{"compound": "Sn–O bond cleavage in SnF₃-OSn(OH)₃ (a cluster model of SnO₂) by OH⁻ in aqueous solution", "system": "reactants plus 3 explicit H2O, etchant conc. 1 M, hydrolysis route", "method": "r2SCAN-D4/SMD//B3LYP-D4", "remark": "this method missed its lab check; includes the metal's uptake of water; the metal may hold too few waters; forms with a further bridge, which can be much lower, were left out", "free energy of the pre-reaction complex with respect to the isolated reactants at 25 °C [kJ/mol]": -255.7, "Gibbs free energy of activation for Sn–O bond cleavage at 25 °C relative to the separated reactants [kJ/mol]": -182.6, "free energy of the product complex with respect to the isolated reactants at 25 °C [kJ/mol]": -214.2}
{"compound": "HF together with H₃O⁺ cleaving the Si–H bond of SiH₂(SiH₃)–H in water, a silicon cluster model", "system": "3 additional explicit water molecules, 1 M preassociated etchant, direct pathway without adduct formation", "method": "ωB97M-V/SMD//B3LYP-D4", "remark": "this method missed its lab check", "free energy of the pre-reaction complex with respect to the isolated reactants at 25 °C [kJ/mol]": 32.4, "Gibbs energy of the activated complex minus that of the isolated reactants at 25 °C (Si–F formation and Si–H rupture with 3-fold hydrogen transfer) [kJ/mol]": 99.1, "free energy of the product complex with respect to the isolated reactants at 25 °C [kJ/mol]": -44.8}
{"compound": "the aqueous cleavage of the Sc-N bond of ScCl2(H2O)-NHSc(OH)2(H2O) (a cluster model of ScN) by acid hydrolysis with H3O⁺", "system": "3 further explicit waters, etchant at 1 mol/L, hydrolysis", "method": "PBE0-D3(BJ)/SMD//B3LYP-D4", "remark": "this method missed its lab check; includes the metal's uptake of water; the metal may hold too few waters; forms with a further bridge, which can be much lower, were left out", "free energy of the pre-reaction complex with respect to the isolated reactants at 25 °C [kJ/mol]": -112.3, "Gibbs energy of the transition state relative to the separated reactants (Sc-N breaks and 2 H transfers, 25 °C) [kJ/mol]": -53.3, "free energy of the product complex with respect to the isolated reactants at 25 °C [kJ/mol]": -159.0}
{"compound": "NH₃-assisted hydrolysis of the Si–Si bond in the silicon cluster model SiHF₂-SiH₃ in aqueous solution", "system": "extra explicit waters: 3, etchant: 1 M, mechanism: associative", "method": "DLPNO-CCSD(T)/CBS//B3LYP-D4 plus ωB97M-V/SMD solvation", "remark": "this method missed its lab check", "free energy of the pre-reaction complex with respect to the isolated reactants at 25 °C [kJ/mol]": 31.7, "Gibbs activation energy ΔG‡ of TS1 measured from the separate reactants (2 H transfers with formation of the Si-O bond, 25 °C) [kJ/mol]": 40.0, "ΔG of the first intermediate (adduct) vs. separated reactants at 25 °C [kJ/mol]": -11.5, "G(TS2) − G(separated reactants) for the Si–Si bond-breaking step at 25 °C [kJ/mol]": 43.5, "ΔG(IM2) relative to isolated reactants (bond cleaved, new group on central atom, T = 25 °C) [kJ/mol]": 26.5, "G_rel of the 3rd TS (2 H transfers, T = 25 °C, separated reactants as reference) [kJ/mol]": 37.6}
{"compound": "aqueous Si-O scission with the H₃PO₄/H₃O⁺ pair as the etchant (Si(OH)₃-OSiH₃ cluster for SiO₂)", "system": "with 3 extra water molecules treated explicitly, 1 mol L⁻¹ preassembled etchant, via an associative pathway", "method": "ωB97M-V/C-PCM//B3LYP-D4", "remark": "this method missed its lab check", "free energy of the pre-reaction complex with respect to the isolated reactants at 25 °C [kJ/mol]": 24.0, "Gibbs activation energy ΔG‡ of TS1 measured from the separate reactants (2 H transfers with formation of the Si-O bond, 25 °C) [kJ/mol]": 67.8, "ΔG of the first intermediate (adduct) vs. separated reactants at 25 °C [kJ/mol]": 59.5, "ΔG‡(TS2, H transfer) measured from the separated reactants at 25 °C [kJ/mol]": 91.6, "ΔG(IM2) relative to isolated reactants (adduct, T = 25 °C) [kJ/mol]": 72.4, "ΔG‡ for Si-O cleavage with H transfer via TS3 measured from the separated reactants at 25 °C [kJ/mol]": 74.3}
{"compound": "SiF₃-Si(SiH₃)(GeH₃)₂/H2O etch reaction (SiGe cluster model, Si-Si bond breaking, aqueous)", "system": "microsolvated by 3 additional waters, in pure water, associative channel", "method": "ωB97M-V/SMD//B3LYP-D4", "remark": "this method missed its lab check", "free energy of the pre-reaction complex with respect to the isolated reactants at 25 °C [kJ/mol]": 24.0, "Gibbs energy of activation for TS1 measured from the separated reactants (Si-O formation and H transfer, 25 °C) [kJ/mol]": 55.7, "free energy of the adduct intermediate relative to the isolated reactants at 25 °C [kJ/mol]": 9.7, "TS2 free energy relative to the sum of the isolated reactants (Si-Si breaking, transfer of 2 H, T = 25 °C) [kJ/mol]": 73.1, "free energy of the product complex with respect to the isolated reactants at 25 °C [kJ/mol]": -76.2}
{"compound": "aqueous-phase reaction of OH⁻/N(CH₃)₄⁺ with the low-k OSG model cluster Si(CH₃)₂(OH)–OSiH₃ that breaks the Si–O bond", "system": "with 3 extra water molecules treated explicitly, 1 mol L⁻¹ preassembled etchant, via an associative pathway", "method": "ωB97M-V/SMD//B3LYP-D4", "remark": "this method missed its lab check", "free energy of the pre-reaction complex with respect to the isolated reactants at 25 °C [kJ/mol]": -10.1, "ΔG‡(TS1) vs. separated reactants (Si–O formation, 25 °C) [kJ/mol]": 51.9, "free energy of the adduct intermediate relative to the isolated reactants at 25 °C [kJ/mol]": 41.5, "Gibbs free energy of TS2 (Si–O bond cleavage) relative to the separated reactants at 25 °C [kJ/mol]": 48.4, "free energy of the product complex with respect to the isolated reactants at 25 °C [kJ/mol]": -10.3}
{"compound": "the aqueous cleavage of the Si-O bond of Si(CH3)(OH)2-OSiH3 (a cluster model of a low-k organosilicate) by H3PO4", "system": "2 further explicit waters, etchant at 1 mol/L, associative path", "method": "ωB97M-V/C-PCM//B3LYP-D4", "remark": "this method missed its lab check", "free energy of the pre-reaction complex with respect to the isolated reactants at 25 °C [kJ/mol]": 9.2, "ΔG‡(TS1) vs. separated reactants (Si–O formation, 25 °C) [kJ/mol]": 68.2, "free energy of the adduct intermediate relative to the isolated reactants at 25 °C [kJ/mol]": 56.5, "Gibbs energy change from the separated reactants to transition state 2 (Si–O bond scission accompanied by 3 hydrogen transfers) at 25 °C [kJ/mol]": 77.1, "free energy of the product complex with respect to the isolated reactants at 25 °C [kJ/mol]": 16.6}
{"compound": "aqueous cleavage of the Si-N bond of SiCl(OH)2-NHSiH3 (a cluster model of nitride with leftover Cl) by H3PO4 with H3O⁺", "system": "with 3 extra water molecules treated explicitly, 1 mol L⁻¹ preassembled etchant, via an associative pathway", "method": "ωB97M-V/C-PCM//B3LYP-D4", "remark": "this method missed its lab check", "free energy of the pre-reaction complex with respect to the isolated reactants at 25 °C [kJ/mol]": 31.0, "ΔG‡(TS1) vs. separated reactants (Si–O formation, 25 °C) [kJ/mol]": 32.3, "free energy of the adduct intermediate relative to the isolated reactants at 25 °C [kJ/mol]": 15.0, "Gibbs free energy of TS2 (Si–N bond cleavage) relative to the separated reactants at 25 °C [kJ/mol]": 39.7, "free energy of the product complex with respect to the isolated reactants at 25 °C [kJ/mol]": -36.2}
{"compound": "F⁻-induced Mo–O bond scission in the MoO₃ model cluster MoO₂(OH)-OMoO₂OH in water", "system": "1 M etchant, no further explicit water, pathway beginning with the metal binding the incoming group", "method": "ωB97M-V/C-PCM//B3LYP-D4", "remark": "this method missed its lab check; includes the metal's uptake of water; the metal may hold too few waters; with so few waters the separated reactants lie too high, so the etchant seems too reactive; forms with a further bridge, which can be much lower, were left out", "free energy of the pre-reaction complex with respect to the isolated reactants at 25 °C [kJ/mol]": -99.1, "Gibbs energy of activation for TS1 measured from the separated reactants (Mo-F formation and H transfer, 25 °C) [kJ/mol]": -96.7, "G_rel of the intermediate after coordination of a new non-water ligand to the metal and before bond cleavage (25 °C, reference: separated reactants) [kJ/mol]": -120.3, "free energy of the product complex with respect to the isolated reactants at 25 °C [kJ/mol]": -106.5}
{"compound": "cleavage of the Sn–O bond by H₂O₂ (O–O bond retained) in water for the Sn(OH)F₂-OSn(OH)₃ cluster model of SnO₂", "system": "3 extra explicit H2O, [etchant] = 1 M, incoming ligand coordinates to the metal first", "method": "PBE0-D3(BJ)/SMD//B3LYP-D4", "remark": "this method missed its lab check; includes the metal's uptake of water; the metal may hold too few waters; forms with a further bridge, which can be much lower, were left out", "free energy of the pre-reaction complex with respect to the isolated reactants at 25 °C [kJ/mol]": -107.3, "ΔG‡(TS1) vs. separated reactants (Sn–O formation, 25 °C) [kJ/mol]": -76.9, "G_rel of the intermediate after coordination of a new non-water ligand to the metal and before bond cleavage (25 °C, reference: separated reactants) [kJ/mol]": -114.5, "free energy of the product complex with respect to the isolated reactants at 25 °C [kJ/mol]": -86.6}
{"compound": "aqueous Si-Si bond cleavage of SiF₂-Si by F⁻ plus NH₄⁺, ten-atom silicon cage capped with H, edge site, as on the (100) face (cluster model)", "system": "with 3 extra water molecules treated explicitly, 1 mol L⁻¹ preassembled etchant, via an associative pathway", "method": "ωB97M-V/C-PCM//B3LYP-D4", "remark": "this method missed its lab check", "free energy of the pre-reaction complex with respect to the isolated reactants at 25 °C [kJ/mol]": 19.0, "ΔG‡(TS1) vs. separated reactants (Si–F formation, 25 °C) [kJ/mol]": 26.8, "ΔG of the first intermediate (adduct) vs. separated reactants at 25 °C [kJ/mol]": -6.9, "ΔG(IM2) relative to isolated reactants (bond cleaved, new group on central atom, T = 25 °C) [kJ/mol]": 37.5, "free energy of the third intermediate, with the bond cleaved and a new group attached to the centre, with respect to the isolated reactants at 25 °C [kJ/mol]": 28.6, "ΔG(isolated reactants → H-transfer TS4) at 25 °C [kJ/mol]": 33.7}
{"compound": "aqueous Sc-O scission with the HF/H₃O⁺ pair as the etchant (Sc(OH)₂(H₂O)-OSc(OH)₂(H₂O) cluster for Sc₂O₃)", "system": "pathway with the new ligand coordinating to the metal first, 3 additional explicit waters, preformed etchant complex at 1 mol/L", "method": "LC-ωPBE-D3(BJ)/SMD//B3LYP-D4", "remark": "this method missed its lab check; includes the metal's uptake of water; the metal may hold too few waters; forms with a further bridge, which can be much lower, were left out", "free energy of the pre-reaction complex with respect to the isolated reactants at 25 °C [kJ/mol]": -160.8, "ΔG‡(TS1) vs. separated reactants (Sc–F formation, 25 °C) [kJ/mol]": -134.2, "Gibbs free energy of TS2 (Sc–O bond cleavage) relative to the separated reactants at 25 °C [kJ/mol]": -140.8, "free energy of the product complex with respect to the isolated reactants at 25 °C [kJ/mol]": -177.1}
{"compound": "Si–C cleavage reaction of Si(OH)₂F-CH₂SiH₃ (a cluster modeling SiC or SiCO) with H₃PO₄ in water", "system": "extra explicit waters: 3, etchant: 1 M, mechanism: associative", "method": "ωB97M-V/C-PCM//B3LYP-D4", "remark": "this method missed its lab check", "free energy of the pre-reaction complex with respect to the isolated reactants at 25 °C [kJ/mol]": 24.8, "ΔG‡(TS1) vs. separated reactants (Si–O formation, 25 °C) [kJ/mol]": 35.7, "free energy of the adduct intermediate relative to the isolated reactants at 25 °C [kJ/mol]": 34.6, "Gibbs energy at 25 °C of the second activated complex (Si–C bond scission and 2 hydrogen transfers) taking the separated reactants as zero [kJ/mol]": 159.8, "free energy of the product complex with respect to the isolated reactants at 25 °C [kJ/mol]": -56.9}
{"compound": "the aqueous cleavage of the Si-N bond of Si(OH)2F-NHSiH3 (a cluster model of silicon nitride) by OH⁻ with N(CH3)4⁺", "system": "3 further explicit waters, etchant at 1 mol/L, its parts already together, associative path", "method": "r2SCAN-D4/SMD//B3LYP-D4", "remark": "this method missed its lab check", "free energy of the pre-reaction complex with respect to the isolated reactants at 25 °C [kJ/mol]": -38.1, "Gibbs activation energy ΔG‡ of TS1 measured from the separate reactants (2 H transfers with formation of the Si-O bond, 25 °C) [kJ/mol]": 20.2, "ΔG of the first intermediate (adduct) vs. separated reactants at 25 °C [kJ/mol]": -22.7, "ΔG‡(TS2, H transfer) measured from the separated reactants at 25 °C [kJ/mol]": 1.4, "ΔG(IM2) relative to isolated reactants (adduct, T = 25 °C) [kJ/mol]": -3.0, "Gibbs free energy of the third intermediate (adduct) relative to the separated reactants at 25 °C [kJ/mol]": -8.5}
{"compound": "aqueous cleavage of the Si-O bond of Si(OH)2-O in the ring Si(OH)2O(SiH2O) (a cluster model of strained SiO2) by OH⁻ with N(CH3)4⁺", "system": "with 3 extra water molecules treated explicitly, 1 mol L⁻¹ preassembled etchant, via an associative pathway", "method": "LC-ωPBE-D3(BJ)/SMD//B3LYP-D4", "remark": "this method missed its lab check", "free energy of the pre-reaction complex with respect to the isolated reactants at 25 °C [kJ/mol]": -31.2, "Gibbs activation energy ΔG‡ of TS1 measured from the separate reactants (2 H transfers with formation of the Si-O bond, 25 °C) [kJ/mol]": 0.7, "free energy of the adduct intermediate relative to the isolated reactants at 25 °C [kJ/mol]": -53.9, "Gibbs free energy of TS2 (Si–O bond cleavage) relative to the separated reactants at 25 °C [kJ/mol]": -45.1, "free energy of the product complex with respect to the isolated reactants at 25 °C [kJ/mol]": -123.1}